Computed values

Compound, System, Theory, Result
gaseous Mn(nacnac)2, "nacnac: N,N'-dimethyl-2,4-pentanediiminato", PBE0-D3(BJ), energy of the quartet relative to the sextet 81.9 kJ/mol
gaseous Fe(dmamp)3, dmamp: 1-dimethylamino-2-methyl-2-propoxo, PBE0-D3(BJ), energy of the quartet relative to the sextet 61.0 kJ/mol
gaseous ReF2, -, ωB97M-V//PBE0-D3(BJ), energy of the quartet relative to the sextet 26.6 kJ/mol; energy of the broken-symmetry doublet relative to the sextet 51.8 kJ/mol
gaseous Mn(tfac)2, tfac: trifluoroacetylacetonato, ωB97M(2)//PBE0-D3(BJ), energy of the quartet relative to the sextet 70.8 kJ/mol